First-principles data

| Crystal | Symmetry | Functional | Result |
|---|---|---|---|
| La₂CuInS₅ | Cmc2₁ | DFT (r2SCAN) | mean phonon frequency (La) 108 cm-1; mean phonon frequency (Cu) 121 cm-1; mean phonon frequency (In) 111 cm-1; mean phonon frequency (S) 225 cm-1 |
| BaF3 | Pmmn | DFT (r2SCAN) | mean phonon frequency (Ba) 101 cm-1; mean phonon frequency (F) 206 cm-1 |
| TcO₂ | P2₁/c | DFT (r2SCAN) | mean phonon frequency (Tc) 252 cm-1; mean phonon frequency (O) 483 cm-1 |
| MnSe | P63mc | DFT (r2SCAN) | mean phonon frequency (Mn) 159 cm-1; mean phonon frequency (Se) 140 cm-1 |
| KOH | P2₁/c | DFT (r2SCAN) | mean phonon frequency (K) 127 cm-1; mean phonon frequency (O) 270 cm-1; mean phonon frequency (H) 1680 cm-1 |
| InAsS | P2₁/m | r2SCAN+rVV10 | mean phonon frequency (In) 100 cm-1; mean phonon frequency (As) 154 cm-1; mean phonon frequency (S) 213 cm-1 |
| Ca₅Ge₃O₁₁ | P1̄ | DFT (r2SCAN) | mean phonon frequency (Ca) 218 cm-1; mean phonon frequency (Ge) 296 cm-1; mean phonon frequency (O) 434 cm-1 |
| Na₆MnTe₄ | P6₃mc | r2SCAN+rVV10 | mean phonon frequency (Na) 134 cm-1; mean phonon frequency (Mn) 159 cm-1; mean phonon frequency (Te) 81 cm-1 |
| Heusler Co₂MnSi | - | DFT (r2SCAN) | mean phonon frequency (Co) 236 cm-1; mean phonon frequency (Mn) 260 cm-1; mean phonon frequency (Si) 313 cm-1 |
| Co₂FeGeO₆ | R3 | r2SCAN+U | mean phonon frequency (Co) 280 cm-1; mean phonon frequency (Fe) 246 cm-1; mean phonon frequency (Ge) 276 cm-1; mean phonon frequency (O) 490 cm-1 |
| Bi3Te2S | P-3m1 | r2SCAN+rVV10 | mean phonon frequency 95 cm-1; Debye temperature of the mean phonon frequency 182 K; widest phonon gap 0 cm-1; zero point energy 17.6 meV/atom; isochoric specific heat at 298 K 0.160 J/(g K) |
| CaAs₂ | P2₁/m | DFT (r2SCAN) | mean phonon frequency (Ca) 167 cm-1; mean phonon frequency (As) 144 cm-1 |
| BaYCuSe₃ | Cmcm | r2SCAN+rVV10 | mean phonon frequency (Ba) 84 cm-1; mean phonon frequency (Y) 144 cm-1; mean phonon frequency (Cu) 112 cm-1; mean phonon frequency (Se) 141 cm-1 |
| Ba₂PaO₄ | Pbam | DFT (r2SCAN) | mean phonon frequency (Ba) 104 cm-1; mean phonon frequency (Pa) 134 cm-1; mean phonon frequency (O) 312 cm-1 |
| fergusonite GdTaO₄ | C2/c | DFT (r2SCAN) | mean phonon frequency (Gd) 139 cm-1; mean phonon frequency (Ta) 184 cm-1; mean phonon frequency (O) 451 cm-1 |
| VCoAs | Pnma | DFT (r2SCAN) | mean phonon frequency (V) 217 cm-1; mean phonon frequency (Co) 229 cm-1; mean phonon frequency (As) 225 cm-1 |
| Hf₇ZrO₁₆ | P1 | DFT (r2SCAN) | mean phonon frequency (Hf) 164 cm-1; mean phonon frequency (Zr) 233 cm-1; mean phonon frequency (O) 466 cm-1 |
| BiNiSbO₆ | P4₂nm | r2SCAN+U | mean phonon frequency 365 cm-1; Debye temperature of the mean phonon frequency 700 K; widest phonon gap 80 cm-1; zero point energy 67.9 meV/atom; isochoric specific heat at 298 K 0.350 J/(g K) |
| ThWO₄(TeO₃) | P2₁/c | DFT (r2SCAN) | mean phonon frequency (Th) 115 cm-1; mean phonon frequency (W) 196 cm-1; mean phonon frequency (Te) 186 cm-1; mean phonon frequency (O) 442 cm-1 |
| CaSnO2S | P4mm | DFT (r2SCAN) | mean phonon frequency (Ca) 213 cm-1; mean phonon frequency (Sn) 193 cm-1; mean phonon frequency (O) 427 cm-1; mean phonon frequency (S) 227 cm-1 |
| Mg2Rh5GaB2 | P4/mbm | DFT (r2SCAN) | mean phonon frequency (Mg) 246 cm-1; mean phonon frequency (Rh) 173 cm-1; mean phonon frequency (Ga) 190 cm-1; mean phonon frequency (B) 480 cm-1 |
| TiRuRhAl | F4̄3m | DFT (r2SCAN) | mean phonon frequency (Ti) 260 cm-1; mean phonon frequency (Ru) 195 cm-1; mean phonon frequency (Rh) 184 cm-1; mean phonon frequency (Al) 311 cm-1 |
| Li₂C₂N₈·2H₂O | P1̄ | r2SCAN+rVV10 | mean phonon frequency (Li) 419 cm-1; mean phonon frequency (C) 961 cm-1; mean phonon frequency (O) 400 cm-1; mean phonon frequency (N) 723 cm-1; mean phonon frequency (H) 1691 cm-1 |
| BiAsO₃ | P2₁/c | r2SCAN+rVV10 | mean phonon frequency (Bi) 99 cm-1; mean phonon frequency (As) 247 cm-1; mean phonon frequency (O) 408 cm-1 |
| Pr(HCO₂)₃ | R3m | DFT (r2SCAN) | mean phonon frequency (Pr) 141 cm-1; mean phonon frequency (H) 1660 cm-1; mean phonon frequency (C) 912 cm-1; mean phonon frequency (O) 480 cm-1 |
| CaO2 | Pna21 | DFT (r2SCAN) | mean phonon frequency (Ca) 233 cm-1; mean phonon frequency (O) 384 cm-1 |
| Cu₂ScO₄ | I4₁/a | DFT (r2SCAN) | mean phonon frequency (Cu) 257 cm-1; mean phonon frequency (Sc) 242 cm-1; mean phonon frequency (O) 455 cm-1 |
| MgBeTe₂ | Pmn2₁ | r2SCAN+rVV10 | mean phonon frequency (Mg) 239 cm-1; mean phonon frequency (Be) 402 cm-1; mean phonon frequency (Te) 105 cm-1 |
| Cu₃(PO₄)F₃ | R3 | DFT (r2SCAN) | mean phonon frequency (Cu) 195 cm-1; mean phonon frequency (P) 611 cm-1; mean phonon frequency (O) 508 cm-1; mean phonon frequency (F) 295 cm-1 |
| SrTi₂O₅ | C2 | DFT (r2SCAN) | mean phonon frequency (Sr) 115 cm-1; mean phonon frequency (Ti) 328 cm-1; mean phonon frequency (O) 422 cm-1 |
| LaInTeO₆ | P3̄1c | DFT (r2SCAN) | mean phonon frequency (La) 119 cm-1; mean phonon frequency (In) 178 cm-1; mean phonon frequency (Te) 257 cm-1; mean phonon frequency (O) 436 cm-1 |
| L12 TaCo3 | Pm-3m | DFT (r2SCAN) | mean phonon frequency (Ta) 130 cm-1; mean phonon frequency (Co) 213 cm-1 |